In₂O₃ (cubic, Ia-3) with 6.25% W occupancy of the In sublattice (1.9×10²¹ cm⁻³) (neutral dopant in a periodic supercell, site coordinated by 6 O, undoped r2SCAN lattice parameters, site symmetry 2, without SOC) was studied in TASK on r2SCAN geometries (remark: the same calculation in HSE06 missed its lab check; another form is close in energy, and other methods may prefer it), where its Fermi level above the valence band edge equals 4.256 eV and its rise of the absorption edge equals 1.614 eV.
Within HSE06 ΔSCF on r2SCAN+rVV10 geometries, a C atom (bonded to 2 H, C and Ga; one of 2 alike) of intact adsorbed GaEt3 on bare amorphous InGaZnO4 (coverage 0.86 per nm²) (remark: not checked against measurements; one small patch, and a learned potential made the glass; partly dissociated, with a bond stretched by over 18%; at best metastable, as a reacted form is lower) is found to have a core-level C 1s binding-energy shift (relative to C bonded to 2 H, C and Ga in gaseous GaEt3) of 0.13 eV.
Within HSE06, F on O's site in amorphous Ga-Zn oxide (Ga:Zn = 1:1) (at an O site originally bonded to Ga at 1.80 Å, Zn at 1.85 Å, Zn at 1.96 Å) (remark: a learned potential made the glass; not checked against measurements; one site in one model; the ion has left its site, so it's more like an interstitial near a neutral vacancy; includes a lasting rearrangement of the glass) is found to have a transition level below conduction band (+1/-1) of -0.07 eV.
the D513 Ni2Al3(11-20) / 7.4 O atoms per nm² / D513 Ni2Al3(11-20) junction (listed from the bottom up, close-packed rows parallel) was studied in RPBE (remark: the same calculation in r2SCAN missed its lab check; an idealized interface; a lower structure may exist), where its work of separation (at the weakest cut) equals 2.22 J/m².